At the optB88-vdW//rev-vdW-DF2 level, the reaction Mo(N(CH3)2)4(g) + 8 O2(g) → Mo(s) + 8 CO2(g) + 12 H2(g) + 2 N2(g) (remark: this method missed its lab check, putting depositions too far uphill) shows a ΔE_elec of reaction of -28.92 eV, a ΔG at 200 °C with each gas at 1 bar of -38.58 eV, a ΔG at 300 °C with each gas at 1 bar of -40.13 eV and a ΔG at 400 °C with each gas at 1 bar of -41.72 eV.